First-principles data

## Lu5Co19B2C4 (P6/mmm)
PBE results
largest spin moment on one atom: 1.570 μB

## monoclinic TiSi₃O₈ (C2/m, no. 12), +1.5% biaxial strain parallel to (010)
PBE results
lattice constant a: 8.769 Å
lattice constant b: 5.508 Å
lattice constant c: 4.408 Å
density: 4.057 g/cm³
mean distance to the nearest neighbour: 1.796 Å
shortest distance from Ti to its first shell of neighbours: 1.917 Å

## MnCl₂ (manganese(II) chloride), 2D sheet
PBE results
remark: not the ground state
electron affinity: 4.59 eV

## hexagonal ZrTi₂ (P6/mmm, no. 191), +1% biaxial strain parallel to (0001)
PBEsol results
lowest optical phonon at the zone centre (negative if imaginary): 110.8 cm⁻¹

## monoclinic CaSnCd₂Se₄ (C2/m, no. 12), at 12 gigapascals
PET-OMAD-S (machine-learned potential) results
volume: 20.8 Å³ per atom

## Pt2Co2GeSi3 (Pm)
PBEsol results
mean distance from the Co site to its 10 nearest neighbours: 2.539 Å

## rock-salt lithium bromide (Fm3̄m, no. 225), at 20 gigapascals
PBEsol results
lattice constant a: 4.843 Å
density: 5.077 g/cm³
mean distance to the nearest neighbour: 2.422 Å
shortest distance from Li to its first shell of neighbours: 2.422 Å
longest distance from Li to its first shell of neighbours: 2.422 Å
change in volume: -28.25 %
measured: LiBr (Fm-3m) at ambient pressure: density 3464 kg/m³ (298 K); LiBr (NaCl structure, Fm-3m) at ambient pressure: a = 5.501 Å (299 K)

## monoclinic Li₆Hf₂O₇ (C2/c, no. 15), +3% biaxial strain parallel to (001)
PET-OMat-S (machine-learned potential) results
volume: 10.9 Å³ per atom